Calculated properties

- AgRu3Si2 [P6/mmm]: SevenNet-l3i5 (machine-learned potential) formation energy 0.0 eV/atom